First-principles data

At the r²SCAN level, rhombohedral lithium neptunium selenide LiNpSe2 (R-3m) shows a magnetic polarization J of 0.47 T.

At the r2SCAN+U level, triclinic lithium cadmium iron fluoride Li2CdFeF6 (P1) shows a magnetic polarization J of 0.41 T.